BaCu<sub>2</sub>Si in Pmmn by r²SCAN+SOC (remark: doubtful: it includes the strain energy of another functional's geometry) → formation energy -0.29 eV per atom
Y2NiGe2 in C2/m by GGA-PBEsol → formation energy -0.90 eV per atom
Pt<sub>5</sub>Al in P4/mmm by mBEEF (remark: doubtful: it includes the strain energy of another functional's geometry) → formation energy -0.43 eV per atom
In<sub>5</sub>GaNP<sub>4</sub>As in R3 by PET-OMAD-S (machine-learned potential) → formation energy -0.17 eV per atom
LaIrNi<sub>2</sub> in R3m by PET-OMat-S (machine-learned potential) → formation energy -0.37 eV per atom
TlAgMnSnBr6 in R3 by DFT-LDA (remark: doubtful: it includes the strain energy of another functional's geometry) → formation energy -0.78 eV per atom
BaPb<sub>3</sub> in R-3m by HSE (remark: doubtful: it includes the strain energy of another functional's geometry) → formation energy -0.44 eV per atom; vs experiment: formation enthalpy = -176 kJ/mol
Ba<sub>2</sub>YInAg<sub>2</sub>S<sub>2</sub>Se<sub>4</sub> in C2/m by HSE → formation energy -1.43 eV per atom
CsY<sub>2</sub>TlSe<sub>4</sub> in P-6m2 by SevenNet-l3i5 (machine-learned potential) → formation energy -1.57 eV per atom
Rb<sub>2</sub>TiBr<sub>4</sub>I<sub>2</sub> in C2/m by HSE → formation energy -1.56 eV per atom
YAgTeS in Cmm2 by r²SCAN → formation energy -1.32 eV per atom
Zr<sub>2</sub>TiPt<sub>2</sub>NiGe<sub>3</sub> in Imm2 by DFT-LDA (remark: doubtful: it includes the strain energy of another functional's geometry) → formation energy -0.91 eV per atom